Within DD-PBE0 on HSE06 geometries, Al on Si's site next to interstitial H in α-quartz SiO2 [P3221] (charge +1, spin 1/2, about C1 symmetry, nucleus: O with 1 Si at 1.61 Å and 1 Al at 1.69 Å, 2.65 Å from the atom with the most spin) (remark: HSE06, which gave the structure, may spread the hole too far) is found to have a ¹⁷O A_iso of -14.9 MHz, an axial component of the ¹⁷O hyperfine tensor, (A∥ − A_iso)/2 of -26.9 MHz, a ¹⁷O quadrupolar coupling constant C_Q of 4.12 MHz and a spin density integrated over the atom's Voronoi cell of 0.153 electrons. gaseous Mn(dmp)2 (dmp: 3-dimethylaminopropyl) was studied in PBE0-D3(BJ), where its dipole moment μ equals 3.27 D, its HOMO energy, E_HOMO equals -4.75 eV, its calculated HOMO–LUMO gap equals 4.41 eV, its ZPE equals 875.3 kJ mol⁻¹, its S°(298 K) equals 550 J/(mol K) and its ω of the strongest IR band (harmonic) equals 2997 cm^-1. Within r2SCAN+rVV10, a single CH4 molecule on freestanding graphene with a pore formed by removing one six-carbon ring and substituting O for the 6 edge atoms (at the penetration transition state) (remark: within the noise) is found to have a 14th highest harmonic vibrational frequency of the guest with the sheet fixed of 32 cm^-1. Within r2SCAN+rVV10, a 2-atom Re cluster on bare α-Al2O3(0001) (lowest form found, unreacted with the surface) (remark: this method missed its lab check; the flat form isn't level) is found to have a per-atom dissociation energy of the supported cluster into isolated adatoms of 1.94 eV, a dissociation energy for loss of one atom as an isolated adatom of 3.87 eV, an E/atom above the bulk metal of 4.33 eV and an E_b = (E_slab + n E_atom − E_cluster/slab)/n of 3.63 eV. A Ga atom (bonded to 4 O; 3.83 Å from the defect) at an O vacancy (charge 0; the missing O was bonded to 2 In and 2 Ga; nearest metals Ga at 1.5 Å, Ga at 1.9 Å, In at 2.4 Å, In at 2.5 Å and Zn at 3.5 Å) in a-InGaZnO (In:Ga:Zn = 4:2:3) was studied in HSE06 on r2SCAN geometries (remark: such values missed their lab check; a learned potential made the glass; it may ionize in a larger cell), where its ⁷¹Ga quadrupole coupling C_Q (eQV_zz/h) equals -7.5 MHz. rutile TiO2 with 1 Nd for Ti and 1 interstitial H in 8 formula units (lowest arrangement found, stress-free, space group P1, the ideal rutile cell's axes a ≤ b) was studied in r2SCAN+rVV10 (remark: this method missed its lab check; the rutile cell is partly reconstructed; the cell is polar, so this may be a frozen ferroelectric's response; undoped rutile TiO2 comes out much too soft), where its polar soft-mode frequency ω_SM along a equals 217 cm^-1, its soft-mode frequency (E ∥ b) equals 217 cm^-1, its soft-mode frequency along the c axis equals 121 cm^-1, its proportion of the ionic dielectric response along a arising from the soft phonon equals 0.47, its fraction of the b-axis ionic permittivity due to the soft mode equals 0.33 and its fraction of the c-axis ionic permittivity due to the soft mode equals 0.34. Within rev-vdW-DF2//r2SCAN+rVV10, CO on GaN(0001) with 75% of top Ga sites capped by OH and 25% by H2O (coverage 0.95 per nm², reacted: CHO2 (with OH from the surface, on Ga)) (remark: not checked against measurements; the slab has an unscreened polarization field; the surface is metastable, as it has a lower form; other products may be lower) is found to have a reactive adsorption energy from the gas (negative if exothermic) of -0.97 eV. a-HfO2/a-InGa3Zn2O8 interface with a nearby oxygen vacancy (5.5 Å from interface 2 in a-HfO2, coordinated by 4 Hf) was studied in TASK (remark: one site in one model; a nearby site is lower; a lower state of another sort isn't counted; a lower structure may be missing; the same calculation in HSE06 missed its lab check), where its effective U for charge state +1 equals 0.58 eV.